{"formula": "luzonite Ga3AlAs4", "case": "K interstitial (K(i)), alloy with an ordered atomic arrangement", "xc": "DD-RSH-CAM", "distance from the K atom to its nearest neighbour, Ga (charge +1) [Å]": 2.73}